Calculated properties

HSE06 gives Zn3S2F2 [I-4m2] a calculated least direct gap of 3.63 eV.
r2SCAN predicts that β-lead phosphate has a calculated band gap of 3.79 eV.
r2SCAN+rVV10 predicts that cubic Yb₃Au₂Te₄ [F4̄3m] has a volume of 27.8 Å³/atom.
PBE predicts that B2 nickel beryllide has a magnetic moment of 0.00 μB/atom.